At the DFT-r2SCAN level, the neutral Si vacancy (V_Si) in Hf3SiC (Cmcm, orthorhombic) (30 atoms per supercell) shows a density of electronic states g(E) within roughly 0.4 eV on either side of the Fermi level of 0.535 states/eV per atom.
According to N12, a Cd atom occupying a Ga lattice site (Cd_Ga) (site 1 of 3) in Mg2CuGa8 (Cmmm, orthorhombic) (1 out of 24) has a density of electronic states g(E) within roughly 0.4 eV on either side of the Fermi level of 0.365 states/eV per atom.
According to DFT-PBEsol, La2Pt3InGa4 (C222, orthorhombic) has a density of electronic states g(E) within roughly 0.4 eV on either side of the Fermi level of 0.565 states/eV per atom.
At the HSEsol level, NiAgCu2In2 (P3m1, trigonal) shows a density of electronic states g(E) within roughly 0.4 eV on either side of the Fermi level of 0.257 states/eV per atom.
At the DFT-PBEsol level, substitutional Cu (Cu_Mn) (site 1 of 4) in manganese (Mn) (I-43m, cubic) (1 out of 29) (remark: doubtful) shows a density of electronic states g(E) within roughly 0.4 eV on either side of the Fermi level of 1.183 states/eV per atom, a net magnetic moment of the simulation cell (spin only) of 5.653 μB and a max. atomic spin moment m_s of 1.947 μB.
According to r2SCAN+rVV10, In substituting for Ir in Mn2IrRhCo2Al2 (P-4m2) (1 in 4) has a density of electronic states g(E) within roughly 0.4 eV on either side of the Fermi level of 0.435 states/eV per atom, a near-E_F spin polarization of 36.45 %, a net magnetic moment of the simulation cell (spin only) of 36.69 μB and a max. atomic spin moment m_s of 3.473 μB.
At the DFT-r2SCAN level, Ag substituting for Ru in Mo2Ru3Ni3 (P-6m2) (1 in 9) shows a density of electronic states g(E) within roughly 0.4 eV on either side of the Fermi level of 0.795 states/eV per atom.
According to rVV10, ordered MoSe1.5Te0.5 (P-1, triclinic) has a density of electronic states g(E) within roughly 0.4 eV on either side of the Fermi level of 0.350 states/eV per atom.
At the HISS level, Ta substituting for Nb in NbMo4 (I4/m) (1 in 5) shows a density of electronic states g(E) within roughly 0.4 eV on either side of the Fermi level of 0.383 states/eV per atom.
According to r2SCAN+D3(BJ)-ATM, ordered Mg0.5Zn0.5La (P4/mmm, tetragonal) has a density of electronic states g(E) within roughly 0.4 eV on either side of the Fermi level of 0.881 states/eV per atom.
According to DFT-PBEsol, Nb4IrPd3Si4 (Pm, monoclinic) has a density of electronic states g(E) within roughly 0.4 eV on either side of the Fermi level of 0.529 states/eV per atom.
At the DFT-r2SCAN level, TaTi5 (P6/mmm, hexagonal) shows a density of electronic states g(E) within roughly 0.4 eV on either side of the Fermi level of 1.100 states/eV per atom and a mixing energy relative to Ti and Ta in the P6/mmm structure of -2.816 meV per atom.